Computed values

| Formula | Symmetry | Functional | Plasma frequency [eV] | Rms Fermi velocity [×10⁵ m/s] | Resistivity times mean free path [×10⁻¹⁶ Ω m²] | Lowest plasma frequency [eV] | Highest plasma frequency [eV] | Resistivity times mean free path along best axis [×10⁻¹⁶ Ω m²] |
|---|---|---|---|---|---|---|---|---|
| WFe3Al2 | P4/mmm | r2SCAN | 3.19 | 3.20 | 16.5 | 2.18 | 3.59 | 13.0 |
| AlSc3 | P6_3/mmc, #194 | r2SCAN | 2.70 | 2.67 | 19.5 | 2.63 | 2.82 | 17.6 |
| Bi2SnIn7 | P-1, #2 | r²SCAN+rVV10 | 6.49 | 9.97 | 12.5 | 5.77 | 7.06 | 10.7 |
| Ag3Au7Zn2 | P2/m | r2SCAN | 6.39 | 10.0 | 12.8 | 4.74 | 7.23 | 10.1 |
| Ta3W3Mo2 | Immm | r2SCAN | 6.55 | 7.77 | 9.51 | 5.06 | 7.23 | 7.80 |
| Ni4HoP2 | P4_2/mnm, #136 | r2SCAN | 2.70 | 2.24 | 16.8 | 2.47 | 3.11 | 13.1 |
| V6CoRh5 | Immm | r2SCAN | 4.55 | 3.28 | 8.78 | 4.14 | 5.04 | 6.82 |
| AgZn7Al4 | P-3m1 | r2SCAN | 7.75 | 11.3 | 9.90 | 6.25 | 8.40 | 8.55 |
| Al2Ni8Si | C2/m, #12 | r2SCAN | 4.21 | 3.12 | 9.68 | 3.86 | 4.73 | 8.24 |
| GaInPd2 | P6_3/mmc, #194 | r2SCAN | 6.02 | 9.62 | 13.4 | 4.24 | 6.73 | 10.8 |
| IrRu2 | Cm, #8 | r2SCAN | 7.59 | 6.22 | 5.62 | 6.94 | 8.04 | 5.05 |
| Ga4IrRh2Sr | R-3m, #166 | r2SCAN | 3.91 | 5.01 | 18.5 | 1.35 | 4.70 | 13.1 |